[rev-vdW-DF2] hexagonal TiBaSe3: net spin moment = 0.00 Bohr magnetons per atom